Simulation summary

Within r²SCAN+rVV10, C$_{16}$H$_{14}$Cl$_{2}$Mo$_{2}$N$_{6}$O$_{5}$ (P-1, #2) is found to have an energy of formation of -0.37 eV per atom. LaMg$_{2}$Zn$_{2}$Ga$_{2}$ (R-3m, #166) was studied in r2SCAN, where its energy of formation equals -0.42 eV per atom. Fe$_{3}$Zn (P2/m, #10) was studied in r2SCAN, where its energy of formation equals 0.01 eV per atom. NaMnBO$_{3}$ (C2/c, #15) was studied in r²SCAN+U, where its energy of formation equals -2.31 eV per atom. Within r2SCAN, Mg$_{2}$Pd$_{4}$Cu$_{3}$ (C2/m, #12) is found to have an energy of formation of -0.37 eV per atom. Within r²SCAN+U, NaPuAs$_{2}$O$_{7}$ (P1, #1) is found to have an energy of formation of -2.03 eV per atom. Within r2SCAN, LaCuAl$_{3}$ (I-4m2, #119) is found to have an energy of formation of -0.43 eV per atom. Within r²SCAN+U+rVV10, V(CO$_{3}$)$_{2}$ (P-1, #2) is found to have an energy of formation of -1.70 eV per atom. Within r2SCAN, LiCo2Ge (Fm-3m) is found to have an energy of formation of -0.07 eV per atom. SrGa$_{2}$Cl$_{8}$ (P2/c, #13) was studied in r²SCAN+rVV10, where its energy of formation equals -1.84 eV per atom. CoNi$_{2}$ (Pm, #6) was studied in r2SCAN, where its energy of formation equals 0.02 eV per atom. Ba2OsO5(OH) (Cm) was studied in r2SCAN, where its energy of formation equals -2.03 eV per atom. RaCuSi$_{2}$O$_{6}$ (I4/mmm, #139) was studied in r²SCAN+U, where its energy of formation equals -2.76 eV per atom. Within r²SCAN+U, NiTi4O4(PO4)4 (P21/c) is found to have an energy of formation of -2.63 eV per atom. Within r2SCAN, Mn$_{2}$Ni$_{5}$Pt (Pbam, #55) is found to have an energy of formation of -0.27 eV per atom. Within r2SCAN, Tl$_{3}$NpO$_{6}$ (Fm-3m, #225) is found to have an energy of formation of -1.62 eV per atom.